Simulation summary

## HfNi3 in P63/mmc, Zr substituting for Hf, 1 in 6
DFT (r2SCAN) results
remark: doubtful: it includes the strain energy of another functional's geometry
substitution energy: 0.24 eV

## SSe5W3, Sb_Se (site 2 of 3) in a sheet, substituted fraction x = 1/20
PET-OMat-S (machine-learned potential) results
substitution energy: 1.50 eV

## Zr4Co7Si6 in Im-3m, Hf substituting for Zr, 1 in 8
DFT (r2SCAN) results
substitution energy: -0.02 eV

## hexagonal BN in P-6m2, hexagonal, C_N (site 2 of 2), substituted fraction x = 1/18
rev-vdW-DF2 results
substitution energy: 4.41 eV

## orthorhombic MoO6W in Cmcm, orthorhombic, Nb_W, substituted fraction x = 1/4
PET-MAD-S 1.6 (machine-learned potential) results
substitution energy: -0.20 eV

## monoclinic As4Ge2Sr3 in P21/c, monoclinic, S_As (site 2 of 4), substituted fraction x = 1/16
DFT-PBEsol results
substitution energy: -0.98 eV

## cubic O3SrTi in Pm-3m, cubic, Rb_Sr, substituted fraction x = 1/8
MS2 results
remark: doubtful: it includes the strain energy of another functional's geometry
substitution energy: 5.00 eV

## delafossite AgAlO2 in R-3m, rhombohedral, Sc_Al, substituted fraction x = 1/7
DFT-PBEsol results
remark: doubtful: it includes the strain energy of another functional's geometry
substitution energy: -1.01 eV